Simulation summary

According to r2SCAN+rVV10 with HSE06 band edges, interstitial S in BaTeS3 (space group Pnma) (in the growth that favours it most) (remark: further charges may be stable) has a defect formation energy at the valence band maximum (q = +2) of -0.46 eV, a defect formation energy at the valence band maximum (q = +1) of 0.37 eV, a defect formation energy at the valence band maximum (q = 0) of 0.89 eV, a defect formation energy at the valence band maximum (q = -1) of 2.89 eV and a defect formation energy at the valence band maximum (q = -2) of 4.96 eV.

According to r2SCAN with HSE06 band edges, O(i) in monoclinic zinc pyroarsenate (Zn2As2O7) (space group C2/c, No. 15) (in the growth that favours it most) (remark: further charges may be stable) has a formation energy with the Fermi level at midgap of 2.79 eV.

At the DD-RSH-CAM level, La(i) in orthorhombic LaTmO3 (lanthanum thulium oxide) (space group Pnma, No. 62) (remark: further charges may be stable; 4f levels left out) shows a transition level (3+/+) above E_v of 5.22 eV, a transition level (3+/+) below E_c of 2.53 eV, a donor level (+/0) above E_v of 5.31 eV, a donor ionization energy (+/0) of 2.44 eV, an acceptor ionization energy (0/-) of 5.50 eV and an acceptor level (0/-) below E_c of 2.25 eV.

According to r2SCAN meta-GGA, a self-trapped hole (STH) in monoclinic Ga2GeNa2O6 (space group C2/m, No. 12) has a self-trapping energy E_ST of 0.71 eV, a level position above the VBM of 2.02 eV and a lattice distortion energy of 1.31 eV.